Compound  Space group  System  Method  Calculated energy band gap [eV]  experiment
GeSi<sub>2</sub>N<sub>4</sub>  Pm  -  GFN1-xTB (tight binding)  3.73  -
cubic CsSnBr<sub>3</sub>  -  +2% [110] uniaxial strain, lateral dimensions fixed  PBE+D3(BJ)  0.53  -
cubic KNbO<sub>3</sub>  -  +0.75% equibiaxial strain in (001)  GW (G0W0@PBEsol)  2.54  -
high quartz (SiO<sub>2</sub>)  -  -  rev-vdW-DF2  6.75  SiO2 (phase not stated): band gap 9.0 eV (indirect)
SiGe2N4  P21/m  at 4 GPa  HSE06@PBE  4.67  -
Sc<sub>2</sub>SeTe<sub>2</sub>  -  two-dimensional (2D) nanosheet  GGA-PBE  0.37  -
h-BN  -  -  HSE06@PBE  4.78  band gap 5.97 eV (hexagonal, bulk)
SnBiSbTe4  -  sheet  PBE+D3(BJ)  0.69  -
tantalum platinum selenide TaPtSe<sub>4</sub>  P2/m  -  optB86b-vdW  0.00  -
ZrGe2N4  R3m  +1.5% uniaxial strain along [0001]  HSE06  1.97  -
BiSbTe3  Pmc21  -0.8% biaxial strain in the (001) plane  HSE06@PBE  0.61  -
NbWS3Se  C2/m  -  PBE+D3(BJ)  0.00  -
In<sub>2</sub>BAlN<sub>4</sub>  Cm  -  PBE+D2  0.82  -
indium gallium selenide InGaSe<sub>2</sub>  I222  -1% uniaxial deformation along [010]  LDA  0.00  -
gallium aluminum arsenide Ga<sub>5</sub>AlAs<sub>6</sub>  P3m1  -  rSCAN  1.06  -
zinc-blende GaBi  F-43m  +0.5% uniaxial strain along [110]  PBEsol+SOC  0.00  -